Computed values

diamond cubic Si [Fd-3m], S on Si's site next to a vacancy of Si, charge -1, spin 1/2, about Cs symmetry by r2SCAN on HSE06 geometries (remark: sensitive to the k-mesh) -> total spin-up minus spin-down population of the S atoms 0.01 electrons, total spin-up minus spin-down population of the Si atoms 0.99 electrons